compound  symmetry  case  theory  a-axis phonon thermal conductivity κ_ph [W/m-K]  phonon thermal conductivity along b [W/m-K]  lattice part of the thermal conductivity along c [W/m-K]
Mg₂Cr₃VS₈  #166  T = 600 K  r²SCAN  3.6  3.6  2.7